DFT results

formula & case & functional & remark & binding energy E$_b$ of the ruthenium 3d5/2 level with respect to the Fermi energy after calibration to one experimental line [eV] & ΔE$_B$(Ru 3d5/2) relative to the substrate line [eV] & initial-state term of ΔE$_B$(Ru 3d5/2) relative to the substrate line [eV] & Ru 3d5/2 XPS shift due to final-state effects, measured from the substrate's own peak [eV] \\
\hline
bare Ru(0001) & surface Ru atom (bonded to 9 Ru, and to 2 C of the adsorbate; 0.1 Å above the adsorbate-free surface's top heavy atom) beside intact adsorbed hexafluorobutadiene, coverage 0.99 per nm² & r2SCAN ΔSCF on r2SCAN+rVV10 geometries & its lab check passed, but had no case like this & 279.78 & -0.21 & -0.38 & 0.17 \\